PET-OMat-S (machine-learned potential) gives a neutral Ti antisite on the Pd site (site 3 of 5) in TiPd14Sn (P4/mmm) (32-atom supercell, referenced to the pure elements) a formation energy of -2.37 eV.
MS-B86bl predicts that the (1 1 0) surface of Rh2NiAl3 (P4/mmm) (thickness t = 8.4 Å) has a density of states within about 0.2 eV of the Fermi level of 0.405 states/eV per atom.
r2SCAN predicts that copper gallium sulfide (CuGaS2) (Fdd2) (remark: doubtful: the differences between the cells may be largely numerical noise or rounding) has a lattice constant a of 7.519 Å and a lattice constant b of 7.526 Å.
PET-OMAD-S (machine-learned potential) gives SnGeCSi5 (P222) a shear modulus (Hill average) of 40.84 GPa, a Young's modulus (Hill average) of 106.8 GPa, a highest zone-centre vibration of the computed cell of 571.1 cm⁻¹, a Poisson's ratio (Hill average) of 0.308, a Vickers hardness (empirical estimate) of 6.167 GPa and a longitudinal speed of sound in a polycrystal of 6.227 km/s.
r²SCAN+SOC gives La2SbSe (R-3m) a density of states within about 0.2 eV of the Fermi level of 0.430 states/eV per atom and a mean Fermi velocity of 5.728 10⁵ m/s.
PBEsol gives a neutral vacancy on the O sublattice (next to 1 Hf and 2 V) in ordered V2Hf0.5Ti0.5O5 (Amm2) (48 atoms/cell) (remark: doubtful: two programs disagree under PBEsol) a density of states within about 0.4 eV of the Fermi level of 0.621 states/eV per atom, a spin polarisation near the Fermi level of 93.35 % and a net spin moment of the cell of 24 μB.
PBEsol gives IrRh4 (R-3m) an elastic constant C33 of 610.0 GPa, an elastic constant C44 of 167.8 GPa, a Poisson's ratio (Hill average) of 0.251, a longitudinal speed of sound in a polycrystal of 6.195 km/s, a transverse speed of sound in a polycrystal of 3.572 km/s and an elastic Debye temperature of 494.6 K.
r2SCAN gives K2CeCu2S4 (C2/m) a volume of 22.5 Å³ per atom.
PBEsol predicts that a neutral Te vacancy (site 2 of 3) in W2Mo2S5Te3 (P3m1) (48-atom cell) has a net spin moment of the cell of 0.000 μB and a largest spin moment on one atom of 0.000 μB.
r2SCAN gives Ni2Ga2Al (P-3m1) a lattice constant a of 4.015 Å, a lattice constant c of 4.837 Å, a density of 6.981 g/cm³, a mean distance to the nearest neighbour of 2.414 Å and a shortest distance between two atoms of 2.413 Å.
rVV10 gives a neutral vanadium antisite on the Pt site in VSn2Pt2Se10 (P-3m1) (45 atoms/cell) a density of states within about 0.4 eV of the Fermi level of 0.408 states/eV per atom, a spin polarisation near the Fermi level of 54.44 %, a net spin moment of the cell of 4.876 μB and a largest spin moment on one atom of 1.515 μB.
PBEsol predicts that a neutral vacancy on the Pd sublattice (4-fold site) in Ba2Pd3AgIn4 (C222) (30 atoms/cell) has a density of states within about 0.4 eV of the Fermi level of 0.623 states/eV per atom.
HSEsol gives a neutral Ge antisite on the Ni site in Hf2TiNi4Ge4 (Immm) (33 atoms/cell) a density of states within about 0.4 eV of the Fermi level of 0.316 states/eV per atom.
HSE06 predicts that a neutral vacancy on the O sublattice (site 3 of 4) in WTi2IrO8 (Cmm2) (24 atoms/cell) has a density of states within about 0.4 eV of the Fermi level of 0.012 states/eV per atom.
r2SCAN gives a neutral Si-on-Hf antisite in HfSiO4 (I41/amd) (36-atom cell) a mean outward shift of the defect site's first shell of neighbours of -0.046 Å and a largest shift of a host atom of 0.412 Å.
r2SCAN predicts that a neutral Ag vacancy (next to 4 Ag and 4 Zn) in La3Ag3Zn8 (C2/m) (28-atom cell) has a density of states within about 0.4 eV of the Fermi level of 0.564 states/eV per atom.
mBEEF gives a neutral Sb vacancy in AuAgSb (F-43m) (24-atom cell, from the pure elements) (remark: doubtful: it includes the strain energy of another functional's geometry) a formation energy of 1.63 eV.
PBEsol gives potassium tin tribromide (KSnBr3) (Cmcm) (remark: without LO-TO splitting) a highest zone-center phonon of 145 cm⁻¹.
HSE06 gives a neutral vacancy on the Nb sublattice (site 1 of 4) in TaNb2CN2 (P3m1) (48-atom supercell, referenced to the pure elements) (remark: doubtful: it includes the strain energy of another functional's geometry) a formation energy of 4.24 eV.
PET-OMat-S (machine-learned potential) predicts that Bi substituting for Sb (4-fold site) in LaCu2Sb2 (Cmme) (1-in-12 replacement) has a substitution energy of 0.45 eV.
r²SCAN+D3(BJ) predicts that Sn2GeSSe5 (Cm) (remark: doubtful) has an electron effective mass of 0.35 electron masses.
PBEsol gives the (10-11) surface of CaIr2O6 (P-31m) (thickness t = 13.2 Å) a magnetic moment of 0.16 μB per atom.
r2SCAN gives Sc substituting for Zn in chalcopyrite zinc tin arsenide (1-in-8 replacement) a lattice constant a of 5.917 Å, a lattice constant c of 11.84 Å, a mean distance from the doped site to its 4 nearest neighbours of 2.620 Å and a change in volume per atom of 2.372 %.
PET-MAD-S 1.6 (machine-learned potential) predicts that the (11-20) surface of KRhSe2 (R-3m) (thickness t = 7.7 Å) has a surface energy of 0.75 J/m².